DFT results

Task: estimate the PBEsol ΔSCF on r²SCAN geometries result for the Ga-vacancy pair ($\mathrm{Ga_{Ge}}$–$\mathrm{v_{Ge}}$) in diamond-cubic germanium in No. 227 (at the measured lattice, charge -1, atom: Ge with 1 Ga at 2.42 Å and 3 Ge at 2.44 to 2.47 Å, 2.4 Å from the defect) (remark: such values missed their lab check; the ground state's spin is unsure; one k-point can split like atoms by about 0.3 eV).
Answer: core-level Ge 2p binding-energy shift (relative to the perfect crystal) -0.41 eV

Task: estimate the HSE06 ΔSCF on r²SCAN geometries result for the Ge-F pair ($\mathrm{Ge_{Si}}$–$\mathrm{F_{i}}$) in 4H-carborundum (4H polytype, charge -1, on the Si site with 4 C at 1.88 to 1.89 Å, atom: Ge with 4 C at 1.96 to 1.98 Å, part of the defect) (remark: such values missed their lab check).
Answer: core-level Ge 2p binding-energy shift (relative to Ge on Si's site at charge 0) -0.44 eV

Q: What does HSE06 ΔSCF on r²SCAN geometries give for the Ge-Ge pair ($\mathrm{Ge_{La}}$–$\mathrm{Ge_{La}}$) in hexagonal lanthanum sesquioxide in No. 164 (charge -2, on the O site with 4 La at 2.37 to 2.45 Å, atom: Ge with 3 O at 1.93 to 1.95 Å, part of the defect) (remark: such values missed their lab check)?
A: The core-level Ge 2p binding-energy shift (relative to Ge on La's site at charge +1) is -1.38 eV.